compound	symmetry	functional	mixing energy relative to Ba2ZnAsSb and Sr2ZnAsSb in the P21/m structure [meV per atom]
monoclinic BaSrZnAsSb	#6	rev-vdW-DF2	3.775